Q: What does HSE06 hybrid DFT give for CB electrons in hexagonal TbAuSn in P6_3mc, #186?
A: The Seebeck coefficient at 300 K (doping 1e+18 per cm³) is -14 μV/K, the Seebeck coefficient at 300 K (doping 1e+19 per cm³) is -15 μV/K, the Seebeck coefficient at 300 K (doping 1e+20 per cm³) is -16 μV/K and the Seebeck coefficient at 300 K (doping 1e+21 per cm³) is -23 μV/K.

Task: estimate the r2SCAN + SOC result for 4H-SnS2 in P63mc.
Answer: undoped Seebeck coefficient (900 K) -558 μV/K

Task: estimate the r2SCAN+rVV10 result for tetragonal KMnBi in P4/nmm, #129 (300 K).
Answer: lattice thermal conductivity 2.7 W/(m K), isotopically pure lattice thermal conductivity 2.7 W/(m K), lattice thermal conductivity in 100 nm grains 1.7 W/(m K), lattice thermal diffusivity 2.1 mm²/s, isochoric heat capacity 1.32 MJ/(m³ K) and heat capacity weighted anharmonic linewidth percent of frequency 1.3

Task: estimate the HSE06 + SOC result for positive charge carriers (holes) in tetragonal Ca4In2N in I4_1/amd, #141.
Answer: Seebeck coefficient at 300 K (doping 1e+18 per cm³) 6 μV/K, Seebeck coefficient at 300 K (doping 1e+19 per cm³) 6 μV/K, Seebeck coefficient at 300 K (doping 1e+20 per cm³) 6 μV/K and Seebeck coefficient at 300 K (doping 1e+21 per cm³) 10 μV/K